Calculated properties

crystal	symmetry	system	method	result
KCuSe4	P212121	-	HSE06	calculated Eg 1.69 eV
monoclinic Al2Si2O7	C2/c	start: r²SCAN	G0W0 from r²SCAN	G0W0-corrected r2SCAN minimum direct band gap 8.88 eV; energy of the minimum direct gap above Eg in r²SCAN-based G₀W₀ 0.00 eV
full-Heusler ScPd2Sn(1 1 1) slab	-	-	r2SCAN	WF 4.65 eV
tetragonal Nd4GeS3	I4/mmm	-	RPBE	ΔE_N (RPBE) 0.34 eV